{"formula": "rhombohedral lanthanum yttrium phosphide LaYP2", "sg": "No. 166", "case": "(11-20) slab, 10.2-Å-thick slab", "xc": "r2SCAN", "average DOS within approximately ±0.2 eV of the Fermi level [states/eV per atom]": 0.238}
{"formula": "tetragonal Fe-Ni-Au compound FeNiAu2", "sg": "No. 99", "case": "Ag on the Ni site, 1 in every 8 substituted", "xc": "BEEF-vdW", "average DOS within approximately ±0.4 eV of the Fermi level [states/eV per atom]": 0.724, "spin polarization P close to the Fermi level [%]": -56.81, "cell spin magnetic moment [μB]": 25.82, "highest spin moment of any atom [μB]": 2.775}
{"formula": "Ga6PAs3Sb2", "sg": "C2", "case": "Si substituting for Ga (next to 2 As, 1 P and 1 Sb), 1 in 24", "xc": "HSE06", "theoretical widest band gap in the vicinity of the Fermi level [eV]": 0.823, "theoretical E_LUMO − E_HOMO [eV]": 0.000}
{"formula": "tetragonal Rb2TiCl4Br2", "sg": "No. 139", "case": "(101) slab, 11.7-Å-thick slab", "xc": "PBEsol", "electron affinity (EA) [eV]": 4.5}
{"formula": "triclinic La6Bi2AsTe3", "sg": "No. 2", "case": "neutral Te vacancy defect (site 2 of 2), pure-element reservoirs, 36-atom supercell", "xc": "PBEsol", "ΔEf [eV]": 4.1}
{"formula": "Ga2TeS", "case": "Ge on the Ga site (next to 1 Ga, 1 S and 2 Te) in a sheet, 1 in every 16 substituted", "xc": "LDA", "remark": "doubtful", "E_vac − EF [eV]": 4.0}
{"formula": "rhombohedral Ba2Pd6SiAs", "sg": "No. 166", "case": "(11-20) slab, 10.0-Å-thick slab", "xc": "PET-MAD-S 1.6 (machine-learned potential)", "E_surf [J m-2]": 0.9}
{"formula": "rhombohedral Al8C3N4", "sg": "No. 166", "case": "Ta on the Al site (next to 3 C), 1 in every 24 substituted", "xc": "r2SCAN", "energy of substitution [eV]": 1.2}
{"formula": "tetragonal Y-Au-Al compound Y5Au4Al", "sg": "No. 123", "case": "(110) slab, 5.0-Å-thick slab", "xc": "r2SCAN", "E_surf [J m-2]": 1.1}
{"formula": "tetragonal Nb-Ru-In compound Nb2Ru3In", "sg": "No. 123", "xc": "r2SCAN", "average DOS within approximately ±0.4 eV of the Fermi level [states/eV per atom]": 0.871}
{"formula": "cubic rubidium manganese iodide Rb2MnI6", "sg": "No. 225", "case": "(111) slab, 19.2-Å-thick slab", "xc": "PBEsol+DMFT", "largest local d moment surviving at long times in the paramagnet [μB]": 3.751, "maximum short-time (τ = 0) d-shell moment [μB]": 3.919}
{"formula": "LiTl2TiCl6", "sg": "R-3", "case": "(10-10) surface, 4.0 Å film", "xc": "r2SCAN", "E_surf [J m-2]": 0.1}
{"formula": "tetragonal Fe-Co-Ni compound Fe3CoNi12", "sg": "No. 123", "case": "Cu on the Ni site (site 1 of 5), 8.33% Cu doping", "xc": "r2SCAN+rVV10", "average DOS within approximately ±0.4 eV of the Fermi level [states/eV per atom]": 0.746, "spin polarization P close to the Fermi level [%]": -62.83, "cell spin magnetic moment [μB]": 19.22, "highest spin moment of any atom [μB]": 3.206}
{"formula": "monoclinic Ca-Ir-Sn compound Ca3IrSn3", "sg": "No. 12", "xc": "r2SCAN", "formation enthalpy [eV per atom]": -0.7}
{"formula": "tetragonal Cu-Zn-Al compound Cu4Zn4Al", "sg": "No. 139", "case": "Au on the Zn site, 1 in every 12 substituted", "xc": "r2SCAN", "average DOS within approximately ±0.4 eV of the Fermi level [states/eV per atom]": 0.237}
{"formula": "tetragonal copper molybdenum selenide Cu2MoSe4", "sg": "No. 111", "case": "2D form, 1-layer slab", "xc": "optPBE-vdW", "theoretical lowest direct bandgap [eV]": 1.339}
{"formula": "trigonal thorium lead iodide ThPbI6", "sg": "No. 163", "xc": "revM06", "theoretical band gap [eV]": 4.6}
{"formula": "CsNa2Bi", "sg": "P-3m1", "case": "(10-10) surface, 9.7 Å film", "xc": "HSE06", "E_surf [J m-2]": 0.3}
{"formula": "triclinic LiAgIn4Se6I2", "sg": "No. 1", "xc": "r2SCAN", "remark": "doubtful", "harmonic average of the effective mass of holes over crystal directions [m₀]": 0.529}
{"formula": "rhombohedral V-Mo compound V6Mo", "sg": "No. 148", "xc": "r2SCAN+SOC", "average volume per atom [Å³ per atom]": 14}
{"formula": "Ba2SeH2", "sg": "P-3m1", "case": "(10-11) surface, 10.4 Å film", "xc": "LDA", "remark": "doubtful: it includes the strain energy of another functional's geometry", "E_surf [J m-2]": 0.7}
{"formula": "monoclinic ThTlTe2Br", "sg": "No. 11", "case": "(010) slab, 6.7-Å-thick slab", "xc": "PBEsol", "electron affinity (EA) [eV]": 4.1}
{"formula": "triclinic In2Ga5As2Sb5", "sg": "No. 1", "xc": "r2SCAN", "theoretical E_LUMO − E_HOMO [eV]": 0.000}
{"formula": "Pd", "sg": "Fm-3m", "xc": "r2SCAN", "unit cell dimension a [Å]": 3.911, "experiment": "a = 3.89 Å (fcc, 298 K)"}